Task: estimate the PBEsol result for Nb at the coincidence interface of Ir(111) with Ti-terminated TiN(111) (one solute atom per 1.02 nm², matched at 16:13 surface cells, rotated by 13.9°, TiN strained by 0.8% and 0.8%) (remark: not checked against measurements; an idealized interface, with no sites tried inside the TiN).
Answer: impurity segregation energy from substitutional solution in bulk iridium, energetically most favourable site (negative if bound) 0.12 eV

Q: What does r2SCAN give for Sn segregated at the Σ9 (114)[1-10] symmetric tilt grain boundary in fcc Ir (one solute per 1.25 nm² of boundary area) (remark: this method missed its lab check)?
A: The impurity segregation energy from substitutional solution in bulk iridium, energetically most favourable site (negative if bound) is -1.17 eV.

Q: What does r2SCAN give for Co at the coincidence interface between Ir(111) and bcc Ta(110) (1 solute per 0.77 nm², 6:5 surface unit cell match, twist angle 19.5°, Ta strain 0.8% and -1.3%) (remark: not checked against measurements; an idealized interface, with no sites tried inside the Ta)?
A: The impurity segregation energy from substitutional solution in bulk iridium, energetically most favourable site (negative if bound) is -0.05 eV.

Q: What does r2SCAN give for P at the coincidence interface of Ir(111) with N-terminated WC-type TaN(0001) (substituting on the most open Ir site, one solute atom per 1.02 nm², matched at 16:13 surface cells, rotated by 13.9°, TaN strained by 2.7% and 2.7%) (remark: not checked against measurements; an idealized interface, with no sites tried inside the TaN)?
A: The energy change on moving the solute from a substitutional site in bulk Ir to the segregation site is -2.48 eV.

Task: estimate the PBEsol result for Ti segregant at the Al-terminated Ir(111)/α-Al2O3(0001) coincidence interface (area per solute 0.77 nm², supercell with 3:1 surface cells, rotation angle 30°, in-plane strains in Al2O3 of -1.1% and -1.1%) (remark: not checked against measurements; an idealized interface, with no sites tried inside the Al2O3; the cell's two interfaces act on each other across the thin layer).
Answer: impurity segregation energy from substitutional solution in bulk iridium, energetically most favourable site (negative if bound) -0.54 eV

Task: estimate the RPBE result for molybdenum at the coherent heterophase boundary joining the (111) plane of iridium to the (0001) plane of ruthenium (1 solute per 0.77 nm², 1:1 surface unit cell match, twist angle 0°, Ru strain 0.5% and 0.5%) (remark: not checked against measurements; an idealized interface, with no sites tried inside the Ru).
Answer: impurity segregation energy from substitutional solution in bulk iridium, energetically most favourable site (negative if bound) 0.16 eV

Task: estimate the r2SCAN result for Mn-segregated Ir(111)/wz-AlN(000-1) coincidence interface, N-terminated (solute occupying the most compressed Ir site, one per 0.77 nm², surface cells matched 4:3, rotated by 30°, AlN strained 1% and 1%) (remark: not checked against measurements; an idealized interface, with no sites tried inside the AlN).
Answer: energy change on moving the solute from a substitutional site in bulk Ir to the segregation site 0.25 eV